Computed values

Crystal & Symmetry & Case & Theory & Remark & Result \\
\hline
alpha-Al2O3 & R-3c & Co on Al's site, neutral & PBEsol & - & smallest eigenvalue of the on-site force-constant matrix of Co 30.4 eV/Å²; middle eigenvalue of the on-site force-constant matrix of Co 32.0 eV/Å²; maximum principal value of the onsite force-constant tensor Φ$_{ii}$ of the cobalt atom 32.0 eV/Å² \\
wurtzite aluminum nitride & - & Co at the Al position ($\mathrm{Co_{Al}}$), charge q = 0, 2S = 4 & HSE06 & - & smallest eigenvalue of the on-site force-constant matrix of Co 12.7 eV/Å²; middle eigenvalue of the on-site force-constant matrix of Co 13.5 eV/Å²; maximum principal value of the onsite force-constant tensor Φ$_{ii}$ of the cobalt atom 20.7 eV/Å² \\
beta-silicon carbide & - & Co at the Si position ($\mathrm{Co_{Si}}$), charge state +1 & r²SCAN & - & direction-independent on-site spring constant k of cobalt 21.6 eV/Å² \\
boron nitride & F$\bar{4}$3m & Co at the B position ($\mathrm{Co_{B}}$), -1 charge state with 3 unpaired e⁻ & PBEsol & one k-point may split these falsely by several percent & smallest eigenvalue of the on-site force-constant matrix of Co 29.1 eV/Å²; middle eigenvalue of the on-site force-constant matrix of Co 29.1 eV/Å²; maximum principal value of the onsite force-constant tensor Φ$_{ii}$ of the cobalt atom 29.8 eV/Å² \\